Computed values

[HSE06@PBE] rutile HfO2 [P42/mnm], (001) surface, 11.2 Å film: ionization energy = 6.71 eV
[PBE] cubic mercury telluride [F-43m, #216], (110)-oriented surface, 9.2 Å film: ionization energy = 4.77 eV; vs lab value: HgTe (F-43m): ionisation energy = 5.5 eV (photoelectric threshold)
[PBEsol0] BiSc3Se2Te4, sheet (remark: doubtful): ionization energy = 6.71 eV
[PBE0@PBE] ordered Al0.5Ga0.5Se, 2D sheet (remark: doubtful): ionization energy = 6.63 eV